formula & case & theory & mode frequency (harmonic) [cm-1] & ω$_{harm}$ (defect ²⁸Si → ³⁰Si) [cm-1] & harmonic wavenumber after ¹⁴N → ¹⁵N isotope substitution at an N site 1.69 Å from the defect Si atom [cm-1] \\
\hline
aluminum nitride & B–Si defect pair ($\mathrm{B_{Al}}$–$\mathrm{Si_{Al}}$), charge -1, C1 symmetry, local vibrational mode: the highest of 4, mainly a stretch of N-Si & r²SCAN & 973 & 966 & 951 \\